Computed values

According to PBEsol on HSE06 geometries, a Ti atom occupying an Al lattice site in wurtzite AlN (charge 0, spin 1/2, about Cs symmetry, nucleus: N with 3 Al at 1.87 to 1.90 Å and 1 Ti at 1.96 Å, 1.96 Å from the atom with the most spin) has an a_iso(¹⁴N) of -2.60 MHz, a ¹⁴N anisotropic hyperfine constant b (A∥ = a + 2b) of -0.31 MHz, a ¹⁴N nuclear quadrupole coupling constant of -0.75 MHz and a local spin population from Voronoi analysis of 0.003 electrons.
According to HSE, the Be-B pair (Be_Ga–B_Ga) in hexagonal GaN (charge 0, spin 1/2, about Cs symmetry, nucleus: N with 1 B at 1.67 Å and 3 Ga at 1.98 to 2.00 Å, 2.51 Å from the atom with the most spin) has an a_iso(¹⁴N) of 17.2 MHz, a ¹⁴N anisotropic hyperfine constant b (A∥ = a + 2b) of 4.57 MHz, a ¹⁴N nuclear quadrupole coupling constant of 1.05 MHz, an EFG asymmetry (Vxx − Vyy)/Vzz of 0.40, a local spin population from Voronoi analysis of 0.086 electrons and a l = 0 projected spin population in the atom's PAW sphere of 0.007 electrons.